Computed values

At the level of a mean-field microkinetic model on RPBE//rev-vdW-DF2 (worse than guessing on published processes), MoSi2 thermal ALD with an ABC sequence of MoCl5, SiHCl3 and H2 on Si-terminated hexagonal MoSi2(10-11) (doses: 10 Pa for 2 s then 100 Pa for 10 s then 100 Pa for 10 s, with 5 s purges) (remark: this model missed its lab check; some by-products' volatility is assumed; saturation is unsure, as dense layers rebuild the surface; no growth of MoSi2; that may be false, as this functional puts deposition too far uphill) shows a net areal density of Mo atoms added per cycle at 100 °C of -0.029 atoms/nm², a net areal density of Si atoms added per cycle at 100 °C of -0.057 atoms/nm², a net areal density of Mo atoms added per cycle at 200 °C of -0.027 atoms/nm² and a net areal density of Si atoms added per cycle at 200 °C of -0.054 atoms/nm².
According to a mean-field microkinetic model on RPBE//rev-vdW-DF2 (worse than guessing on published processes), thermal-mode ALD of Mo5Si3, step 1 MoOCl4, step 2 SiH2Cl2, on the Si-terminated Mo5Si3(110) growth surface (doses: 10 Pa for 2 s then 100 Pa for 10 s, with 5 s purges) (remark: this model missed its lab check; some by-products' volatility is assumed; saturation is unsure, as dense layers rebuild the surface; no growth of Mo5Si3; that may be false, as this functional puts deposition too far uphill) has a net areal density of Mo atoms added per cycle at 100 °C of 0.00 atoms/nm², a net areal density of Si atoms added per cycle at 100 °C of 0.00 atoms/nm², a net areal density of Mo atoms added per cycle at 200 °C of -0.024 atoms/nm² and a net areal density of Si atoms added per cycle at 200 °C of -0.015 atoms/nm².
At the level of a mean-field microkinetic model on RPBE//rev-vdW-DF2 (worse than guessing on published processes), Mo(EtBz)2 → O3 → H2 thermal ALD of Mo on Mo(111) (doses: 10 Pa for 2 s then 100 Pa for 10 s then 100 Pa for 10 s, with 5 s purges, PhEt: ethylbenzene) (remark: this model missed its lab check; the precursor already loosens a ligand as it lands; the model has no sink for the precursor's carbon, so any that stays limits growth; saturation is unsure, as dense layers rebuild the surface; no growth of Mo, with solid Mo4O11 favoured; that may be false, as this functional puts deposition too far uphill) shows a net areal density of Mo atoms added per cycle at 100 °C of 0.00 atoms/nm² and a net areal density of Mo atoms added per cycle at 200 °C of 0.00 atoms/nm².